DFT results

HSE06 hybrid DFT predicts that As on Si's site next to Cl on C's site in 4H-SiC [P63mc] (4H polytype, charge +1, spin 1/2, on the hexagonal site of C and the hexagonal site of Si, about Cs symmetry, nucleus: C with 4 Si at 1.88 to 1.89 Å, 4.4 Å from the atom with the most spin) has an isotropic ¹³C hyperfine coupling a of 23.2 MHz, an axial ¹³C hyperfine coupling b (A∥ = a + 2b) of 1.40 MHz, a net spin on the atom (in its Voronoi cell) of 0.015 electrons, a net s spin on the atom (in its PAW sphere) of 0.003 electrons and a net p spin on the atom (in its PAW sphere) of 0.007 electrons. PBEsol on HSE06 geometries predicts that a complex of a substitutional Sn dopant and a substitutional Mg dopant in C [Fd-3m] (charge -1, spin 1/2, about C1 symmetry, nucleus: C with 3 C at 1.43 to 1.55 Å and 1 Mg at 1.82 Å, with the most spin) has an isotropic ¹³C hyperfine coupling a of 120 MHz, an axial ¹³C hyperfine coupling b (A∥ = a + 2b) of 40.2 MHz and a net spin on the atom (in its Voronoi cell) of 0.329 electrons.